IrAsTe [Pmn21] | vdW-DF2 | calculated energy gap: 0.00 eV